Calculations on Cd on Ag's site in AgGa(CO3)2 (R-3) with the study of a defect in HSE06 (on r2SCAN+rVV10's structures) yield a HSE06 dopant donor ionization energy E$_{C}$ − E$_{D}$ of 0.68 eV, an E$_{A}$ − E$_{VBM}$ of the defect (HSE06) of 4.42 eV and a min(E$_{T}$ − E$_{V}$, E$_{C}$ − E$_{T}$) for the deepest defect level in HSE06 of 0.68 eV. Calculations on the point defect $\mathrm{W_{Nb}}$ in Nb$_{4}$Pb$_{3}$O$_{13}$ (R3m) with the study of a defect in HSE06 (on r2SCAN's structures) yield a HSE06 dopant donor ionization energy E$_{C}$ − E$_{D}$ of 0.80 eV, an E$_{A}$ − E$_{VBM}$ of the defect (HSE06) of 3.36 eV and a min(E$_{T}$ − E$_{V}$, E$_{C}$ − E$_{T}$) for the deepest defect level in HSE06 of 0.80 eV. With the study of a defect in HSE06 (on r2SCAN's structures), we obtain for the point defect $\mathrm{F_{O}}$ in ErNaSiO$_{4}$ (Pnma) (remark: 4f levels left out) a HSE06 dopant donor ionization energy E$_{C}$ − E$_{D}$ of 1.44 eV, an E$_{A}$ − E$_{VBM}$ of the defect (HSE06) of 4.67 eV and a min(E$_{T}$ − E$_{V}$, E$_{C}$ − E$_{T}$) for the deepest defect level in HSE06 of 1.44 eV. With the study of a defect in HSE06 (on r2SCAN's structures), we obtain for the point defect $\mathrm{Mg_{Li}}$ in Li$_{8}$Na$_{2}$O$_{5}$ (I4/mmm) a HSE06 dopant donor ionization energy E$_{C}$ − E$_{D}$ of 0.32 eV, an E$_{A}$ − E$_{VBM}$ of the defect (HSE06) of 5.86 eV and a min(E$_{T}$ − E$_{V}$, E$_{C}$ − E$_{T}$) for the deepest defect level in HSE06 of 0.32 eV.